| Crystal | Space group | System | Theory | Remark | Result |
|---|---|---|---|---|---|
| monoclinic NbFeS5 | P21/m, monoclinic | 2D sheet, 2-layer slab | r2SCAN+rVV10 | doubtful: the cell isn't fully relaxed | cleavage energy 0.3 J/m2 |
| monoclinic In3Ga4AlSb8 | Cm, monoclinic | neutral Al_In center (site 2 of 3), 48-site supercell | DFT (r2SCAN) | - | mean outward shift of the defect site's first shell of neighbours -0.122 Å; largest shift of a host atom 0.134 Å |
| tetragonal RbMgAs | P4/nmm, tetragonal | - | hybrid DFT (HSE06) | - | volume 29 Å³/atom |
| trigonal Sc9In3N2 | P-3m1, trigonal | Pb_In center (site 2 of 2), sublattice concentration 1/6 | DFT (PBEsol) | - | density of states within about 0.4 eV of the Fermi level 0.813 states/eV per atom |
| monoclinic La2NiRuO6 | P21/c, monoclinic | - | hybrid DFT (HSE06) | - | computed band gap 1.7 eV |
| tetragonal MgPd2Zn | I4/mmm, tetragonal | neutral V_Pd center, 32-site supercell | DFT (r2SCAN) | - | mean outward shift of the defect site's first shell of neighbours -0.027 Å; largest shift of a host atom 0.116 Å |
| hexagonal YHBrI | P63mc, hexagonal | 2D sheet, 4-layer slab | HSE06+D3 | - | cleavage energy 0.2 J/m2 |
| monoclinic CdZn3S3Se | Cm, monoclinic | - | hybrid DFT (HSE06) | - | computed band gap 2.6 eV |
| rhombohedral Sc3IrO6 | R-3, rhombohedral | neutral V_Ir center (site 2 of 2), 40-site supercell | DD-RSH-CAM | doubtful | computed widest gap near the Fermi level 2.817 eV |
| tetragonal Hg2ZnTe3 | I-4m2, tetragonal | P_Te center (next to 4 Hg), sublattice concentration 1/15 | N12 | - | substitution energy 1.2 eV |
| tetragonal Fe4Ni3Pt3Cu2 | I4/mmm, tetragonal | - | EAM (force field) | - | volume 12 Å³/atom |
| Y2TaBiO8 | I-4m2 | - | TASK | doubtful | hole mass (harmonic mean over directions) 2.255 m_e |
| KCuSe | P63/mmc | neutral Se vacancy, 24-atom cell, from the pure elements | hybrid DFT (HSE06) | doubtful: it includes the strain energy of another functional's geometry | formation energy 4.5 eV |
| hexagonal Ba3ZrRu2O9 | P63/mmc, hexagonal | W_Ru center, sublattice concentration 1/4 | DFT (r2SCAN) | - | lattice constant a 5.824 Å; lattice constant c 14.30 Å; mean distance from the doped site to its 6 nearest neighbours 1.954 Å; change in volume per atom 0.945 % |
| TaNbRu5Co | P4/mmm | Ni substituting for Co, 1 in 4 | hybrid DFT (HSE06) | - | density of states within about 0.4 eV of the Fermi level 0.812 states/eV per atom |
| orthorhombic Bi3SbS6 | Cmc21, orthorhombic | (110)-oriented surface, 8.5-Å-thick slab | DFT (r2SCAN) | - | surface energy 0.2 J/m2 |
| monoclinic Ti2Sn3SSe9 | Cm, monoclinic | 2D sheet, 1L | DFT-LDA | doubtful: it includes the strain energy of another functional's geometry | formation energy -0.5 eV/atom |
| monoclinic MnCoPt6Pd2Ni2 | Pm, monoclinic | - | DFT (r2SCAN) | - | volume 14 Å³/atom |
| monoclinic TbH2O2Cl | P21/m, monoclinic | - | DFT (PBEsol) | not the ground state | shortest distance between two atoms 0.982 Å |
| Rh5Cu | P4/mmm | (110) surface, 3.8 Å film | DFT-LDA | - | density of states within about 0.2 eV of the Fermi level 2.285 states/eV per atom |
| Hf4Ir3RhCo4Ga4 | P-43m | - | DFT (PBEsol) | - | density of states within about 0.4 eV of the Fermi level 0.484 states/eV per atom; spin polarisation near the Fermi level 20.72 %; largest spin moment on one atom 0.925 μB; energy of mixing from HfRhCoGa and HfIrCoGa in the F-43m structure -0.145 meV/atom |
| Sr2PtZn3Ge4 | P-4m2 | neutral Ge-on-Zn antisite (5-fold site), 30-atom cell | DFT (PBEsol) | - | density of states within about 0.4 eV of the Fermi level 0.305 states/eV per atom |
| Nb8Au | I4/mmm | (101) surface, 12.7 Å film | hybrid DFT (HSE06) | doubtful: it includes the strain energy of another functional's geometry | surface energy 2.5 J/m2 |
| tetragonal Co3Pt5 | P4/mmm, tetragonal | Pd_Pt center (site 3 of 3), 10% Pd doping | DFT (r2SCAN) | - | lattice constant a 2.705 Å; lattice constant c 15.11 Å; mean distance from the doped site to its 12 nearest neighbours 2.726 Å; change in volume per atom -0.223 % |
| trigonal IrGe4 | P3121, trigonal | Cd_Ge center (site 2 of 3), sublattice concentration 1/24 | DFT (PBEsol) | - | substitution energy 1.0 eV |
| cubic RhNiCuZn | F-43m, cubic | - | r2SCAN+rVV10 | - | density of states within about 0.2 eV of the Fermi level 1.173 states/eV per atom; mean Fermi velocity 2.468 10⁵ m/s |
| Al3B2As5 | R3m | (11-20) surface, 3.7 Å film | hybrid DFT (HSE06) | - | electron affinity 4.1 eV |
| Lu2Si2O7 | C2/m | Nb substituting for Si, 1 in 6 | DFT (PBEsol) | doubtful: two programs disagree under PBEsol | largest spin moment on one atom 0.410 μB |
| cubic Nb6RuAu | Pm-3, cubic | neutral V_Ru center, 32-site supercell | HISS | - | density of states within about 0.4 eV of the Fermi level 0.691 states/eV per atom |
| Au3Ga2Al | Pmmn | (001) surface, 10.5 Å film | DFT (PBEsol) | - | work function 4.2 eV |
| tetragonal Sc4ZrZn | P4/mmm, tetragonal | (110)-oriented surface, 9.1-Å-thick slab | DFT (PBEsol) | - | computed band gap 0.0 eV |
| CdI2 | - | neutral V_I center in a sheet, 36-site supercell | r2SCAN+D4 | - | work function 3.7 eV |